Simulation summary

Formula	Symmetry	Theory	Remark	Average electron effective mass [mₑ]
BeZnGe2N4	I-4	DFT (r2SCAN)	-	0.26
Li2ZnGeTe4	I-4	DFT (r2SCAN)	doubtful	0.61
FrMnBr2Cl	Cmcm	DFT (r2SCAN)	not the ground state	1.59
Ba2Ga2Al2Se5S3	P1	DFT (PBEsol)	-	0.34
Cu2InAlO4	P2/m	mBJ	-	0.64
Na4AlInI6	C2/m	DFT (LDA)	doubtful	0.29
KLi2F3	I4/mmm	DFT (PBEsol)	-	0.62
In2GaAlSe4	C2	MN15-L	-	0.40